First-principles data

DD-PBE0 on HSE06 geometries run on tetragonal rutile SnO2, substitutional Os on the Sn site (Os_{Sn}), charge +3, spin 1/2, about D2h symmetry, nucleus: Os with 6 O at 1.85 to 1.89 Å, part of the defect and with the most spin (remark: transition-metal guests' couplings missed their lab check; much of the isotropic part may be the PAW potential's error; the PAW potential made test molecules' isotropic parts too large; the orbital term is left out, and may be large; the isotropic part lacks core polarization) finished: ¹⁸⁹Os isotropic hyperfine coupling constant = -261 MHz